Simulation summary

r2SCAN predicts that Al solute at the coincidence interface between Ru(0001) and Ti(0001) (one solute atom per 1.01 nm², matched at 16:13 surface cells, rotated by 13.9°, Ti strained by 2.2% and 2.2%) (remark: this method missed its lab check; an idealized interface, with no sites tried inside the Ti; the conductor would break within itself first) has a change in Griffith work of interfacial separation per solute atom (Rice-Wang, negative if embrittling), solute on the ruthenium fracture surface of -0.73 eV and a change in work of separation per unit area (solute on the Ru fracture surface) of -0.12 J m-2.